Computed values

C13H14O2 in #4 / r²SCAN+rVV10 / me* (3° from [100]) 3.4 m_0 / electron effective mass at 3° from c* 21 m_0 / effective electron mass in the b direction 22 m_0
Sr2Ca2Au3 in #166 / r2SCAN / Ca quadrupolar coupling magnitude 1.23 MHz / highest nuclear quadrupole resonance frequency of calcium 0.264 MHz
Mg14FeAlO16 in #47 / r²SCAN+U / shear modulus 120 GPa / Young's modulus 290 GPa / Poisson coefficient 0.21 / calculated density 3.79 g/cm³ / bulk modulus 167 GPa / universal elastic anisotropy index 0.12
MgHf3Zn4 in #47 / r2SCAN / elastic modulus c44 22.0 GPa / elastic modulus c55 53.7 GPa / elastic modulus c66 88.6 GPa
KNpTaO6 in Imma / r2SCAN / closest Ta–O contact distance 1.95 angstrom / closest Np–O contact distance 2.04 angstrom / closest K–O contact distance 2.88 angstrom
La2Mg4NiIr in Amm2 / r2SCAN / optical reflectivity R at 450 nm 54 % / optical reflectivity R at 550 nm 56 % / optical reflectivity R at 633 nm 56 % / optical reflectivity R at 650 nm 55 %
Nb2Mo8Ga in #12 / r2SCAN / mean Bader charge on niobium atoms 0.57 e / mean Bader charge on molybdenum atoms -0.11 e / mean Bader charge on gallium atoms -0.26 e
Ca2Ir3PtSn4 in #115 / r2SCAN / unscreened plasma frequency 3.58 eV / Fermi velocity vF (rms) 4.33 ×10⁵ m/s / resistivity–mean free path product (ρλ) 18.1 ×10⁻¹⁶ Ω m² / minimum plasma frequency 2.36 eV / highest plasma frequency ωp in any direction 4.06 eV / resistivity scaling figure of merit ρλ for the best axis 14.4 ×10⁻¹⁶ Ω m²
NaAl(CO3)(OH)2 in #74 / r²SCAN shifted to the HSE06 gap / long-wavelength limit of the optical refractive index n∞ 1.53 / ε∞ 2.35 / n at 589 nm 1.54 / birefringence Δn at long wavelengths 0.113 / optical birefringence at 589 nm 0.120 / Abbe number Vd 73 [experiment: refractive index = 1.53 (dawsonite)]
Sc6NiIn2 in #189 / r2SCAN / DOS at EF 0.67 per eV per atom
Hf2TaAl in #123 / r2SCAN / E_form -0.18 eV per atom
Ni6GaAl in P4/mmm / r2SCAN / E_form -0.35 eV per atom
BaMg2Ag2 in #139 / r2SCAN / barium 5d density of states at the Fermi energy per eV per barium atom 0.92 / silver 4d density of states at the Fermi energy per eV per silver atom 0.031
FrMo3O8 in #164 / HSE06 / largest unsigned sphere-projected magnetic moment among molybdenum sites 1.60 μB
MnIr4Ga3 in #47 / r2SCAN / number of 3d electrons per manganese atom in filled states 5.5 / manganese 3d band centre (filled states only, Fermi level at zero) -2.95 eV / number of 5d electrons per iridium atom in filled states 8.1 / iridium 5d band centre (filled states only, Fermi level at zero) -3.41 eV / number of 4s electrons per gallium atom in filled states 1.0 / gallium 4s band centre (filled states only, Fermi level at zero) -8.52 eV
Ba3Au2In7 in #166 / r2SCAN / L* 83 / CIELAB a* 2 / yellowness (b*) 2 / C* 3